DFT results

[PET-OMat-S (machine-learned potential)] AlIn5P3As3 (Cm): bulk modulus = 56 GPa
[GGA-PBEsol] ordered SnSe0.5Te0.5(11-20) surface (R-3m), 4.3-Å-thick slab: electron affinity = 3.75 eV
[r²SCAN] lithium rhodium arsenide (LiRh2As) (Fm-3m), (110) surface plane, 4.1-Å-thick slab: work function = 4.15 eV
[optB88-vdW] iron oxychloride (Pmmn) (remark: not the ground state): net moment = 1.40 μB per atom
[HSE06@PBE] rock-salt rubidium fluoride(001) surface (Fm-3m), 14.4-Å-thick slab: calculated smallest direct gap = 6.784 eV [measured: bulk RbF (rock salt, Fm-3m): band gap 10.3 eV (mostly low-temperature values)]
[GGA-PBE] ordered Hf0.5Zr0.5N(11-20) surface (P-6m2), 9.4-Å-thick slab: work function = 3.81 eV
[GGA-PBE] HfSeS, two-dimensional structure: mean distance to the nearest neighbour = 2.595 Å, height between the outermost atoms = 3.235 Å, lattice constant a = 3.706 Å, lattice constant b = 6.407 Å, mean distance from S to its 3 nearest neighbours = 2.556 Å, mean distance from Se to its 3 nearest neighbours = 2.681 Å
[GGA-PBEsol] tantalum molybdenum selenide (TaMo3Se8), neutral selenium vacancy (site 4 of 4) in a sheet, periodic cell with 36 atoms (remark: doubtful): work function = 5.41 eV